We ran DFT (LDA) on ordered BaAl1.5Ga0.5Se4 (space group Pm, monoclinic) and found that its calculated bandgap energy is 2.49 eV. We ran DD-RSH-CAM on a neutral silicon antisite on the magnesium site (4-fold site) in ordered Mg2Sn0.5Si0.5O4 (space group C2/m, monoclinic) (cell size N_atoms = 28) and found that its calculated electronic gap between occupied and empty levels is 3.260 eV. We ran hybrid DFT (HSE06) on a fluorine atom occupying an oxygen lattice site in BaB2PbO6 (space group R-3, rhombohedral) (1/24 substitution) and found that its unit cell dimension a is 5.118 Å, its c-axis length is 18.26 Å, its mean dopant–nearest-neighbour distance is 1.408 Å and its per-atom volume change ΔV/V_0 is 1.827 %. We ran DFT (r2SCAN) on a bismuth atom occupying a tellurium lattice site in ordered Mg0.25Cd0.75Se0.5Te0.5 (space group Cmm2, orthorhombic) (1/8 substitution) and found that its total spin moment m_s of the cell is 1 μB and its largest on-site spin moment is 0.281 μB. When ScTiGe (space group P4/nmm, tetragonal) is calculated with DFT (r2SCAN), the average volume per atom is 18.6 Å³/atom. When a (10-11) slab of BaCaBiBr (space group R-3m, rhombohedral) (d_slab = 13.5 Å) is calculated with HISS, the E_vac − E_VBM is 4.05 eV. We ran r2SCAN+SOC on PuCoC2 (space group Amm2, orthorhombic) and found that its net magnetic moment μ is 1.15 μB per atom. We ran DFT (r2SCAN) on Ag5Au3 (space group Pmm2, orthorhombic) and found that its average volume per atom is 17.4 Å³/atom. When Hf3Ti2In3 (space group P6_3/mcm, hexagonal) is calculated with HSE12s, the calculated bandgap energy is 0.00 eV. When a (10-10) surface slab of CaLa2Te3 (approximately 12 Å thick, {211} in cubic notation, with cerium replacing the outermost lanthanum) is calculated with DFT-PBEsol, the mean density of states in a window of roughly ±0.2 eV centred on E_F is 1.355 states/eV per atom, the spin polarisation in the vicinity of the Fermi level is 77.81 % and the largest on-site spin moment is 1.328 μB. We ran DFT (r2SCAN) on ordered Mg0.5Cd0.5S0.5Te0.375Se0.125 (space group I4/mmm, tetragonal) and found that its formation energy per atom is -0.88 eV atom⁻¹. When a (10-10) slab of TiMn2O6 (space group P-31m, trigonal) (d_slab = 4.1 Å) is calculated with PBEsol+SOC (remark: not the ground state), the WF is 5.63 eV. When a (100) slab of ordered Mg0.2Hg0.8Se (space group I-4m2, tetragonal) (d_slab = 4.3 Å) is calculated with AM05, the electron affinity is 3.72 eV. When an yttrium atom occupying a barium lattice site (4-fold site) in ordered Ba2.5Sr0.5Mg2 (space group P4/mmm, tetragonal) (1/20 substitution) is calculated with DFT (r2SCAN), the mean density of states in a window of roughly ±0.4 eV centred on E_F is 1.018 states/eV per atom. We ran TASK on ordered In0.8Al0.2P0.4As0.6 (space group P1, triclinic) and found that its calculated maximum bandgap in the neighbourhood of the Fermi energy is 1.487 eV and its calculated electronic gap between occupied and empty levels is 1.487 eV. We ran DFT (r2SCAN) on manganese distannide (space group I4/mcm, tetragonal) and found that its net magnetic moment μ is 1.03 μB per atom.